Compound & Space group & System & experiment & Method & Calculated VBM–CBM gap [eV] \\
\hline
CsNa2As & R-3m & - & - & LDA & 0.00 \\
ordered NaIn$_{0.5}$Ga$_{0.5}$Se$_{2}$ & #82 & at 0.5 GPa & - & r²SCAN & 2.17 \\
zinc-blende aluminium arsenide & - & -2% biaxial strain in the (111) plane & unstrained AlAs (F-43m): band gap = 2.2 eV (298 K) & PBEsol & 1.16 \\
rock-salt SrO & Fm-3m & +2.4% biaxial strain in the (110) plane, other dimensions held & unstrained SrO (Fm-3m): band gap = 5.8 eV & HSE06 & 4.72 \\